Calculated properties

SmCo2In (No. 51) by r2SCAN meta-GGA → Co–Co nearest-neighbor distance 2.44 Å, closest Sm–Co contact distance 2.75 Å, closest Co–In contact distance 2.81 Å
LaFeO4 (No. 141) by r2SCAN+U → closest Fe–O contact distance 1.71 Å, closest La–O contact distance 2.48 Å
La5MgZn6 (No. 71) by r2SCAN meta-GGA → closest Mg–Zn contact distance 2.95 Å, closest La–Zn contact distance 3.10 Å
lithium manganese hydroxysulfate (LiMn(SO4)(OH)) (No. 14) by r2SCAN+U → closest H–O contact distance 0.97 Å, closest S–O contact distance 1.47 Å, closest Li–O contact distance 1.95 Å, closest Mn–O contact distance 2.13 Å
NiCuH (P4/mmm) by r2SCAN meta-GGA → closest Ni–H contact distance 1.79 Å, closest Cu–H contact distance 1.89 Å
MnPd4Ag3 (I4/mmm) by r2SCAN meta-GGA → closest Mn–Pd contact distance 2.74 Å, closest Pd–Ag contact distance 2.74 Å
RaCoIO6 (No. 149) by r2SCAN meta-GGA → closest I–O contact distance 1.90 Å, closest Co–O contact distance 1.91 Å, closest Ra–O contact distance 2.74 Å
Sc2RuAl3 (No. 194) by r2SCAN meta-GGA → Al–Al nearest-neighbor distance 2.61 Å, closest Ru–Al contact distance 2.61 Å, closest Sc–Al contact distance 3.03 Å